Calculations on CuMgS2 (100) [#12] (d_slab = 6.7 Å) with MACE-MPA-0 (machine-learned potential) yield a surface formation energy of 0.24 J/m². Calculations on PbO-type FeTe with SevenNet-l3i5 (machine-learned potential) (remark: doubtful: it includes the strain energy of another functional's geometry) yield a ΔE_f of -0.10 eV per atom. Calculations on VCo2NiSi2 (010) [#11] (d_slab = 3.5 Å) with DFT-PBEsol yield an average nearest-neighbor distance of 2.217 Å, a film thickness measured between the outermost atomic centers of 2.029 Å and a shortest nearest-neighbor distance of 2.089 Å. Calculations on tetragonal HfO2 (100) (d_slab = 5.4 Å) with DFT-PBEsol yield an ionization potential (IP) of 4.72 eV. Calculations on V(Si)^{0} (site 6 of 6) in HfZrTi2Si8 [#38] (36-atom supercell) with DFT-PBE yield an electronic density of states near the Fermi level (within about 0.4 eV) of 0.288 states/eV per atom. With DFT-PBE, we obtain for Si3Ge2Sn (11-20) [#156] (H-terminated 4.0 Å slab) an ionization potential (IP) of 4.98 eV. With optB88-vdW, we obtain for IrCoCdSi (110) [#99] (d_slab = 4.0 Å) an E_vac − E_F of 4.67 eV. Calculations on an isolated sheet of VAsO5 [#2] (1-layer) with PBE+D3(BJ) yield an ionization potential (IP) of 8.82 eV. With DFT-PBE, we obtain for Ni(V) in VMoN2 [#194] (1 of 8 replaced) an a-axis length of 2.804 Å, a cell length c of 11.01 Å, an average bond length at the dopant site (6 nearest neighbors) of 2.157 Å and a relative change in mean atomic volume of 0.534 %. Calculations on AlNbO4 [Pbcn] with DFT-r2SCAN (remark: doubtful) yield a conduction-band effective mass of 1.05 mₑ. With PBEsol+D3(BJ), we obtain for CsK5Cl6 [#12] (remark: doubtful: it includes the strain energy of another functional's geometry) a ΔE_f of -2.08 eV per atom. Calculations on a neutral S vacancy in NbWS2Se2 [P-6m2] (24-atom cell, from the pure elements) with r2SCAN+D3(BJ) yield a ΔE_f of 2.79 eV.